First-principles data

At the PET-OMAD level, dolomite-type SrSn(BO3)2 shows a MLIP-predicted thermal pressure coefficient αK_T at 300 K of 0.14 MPa/K.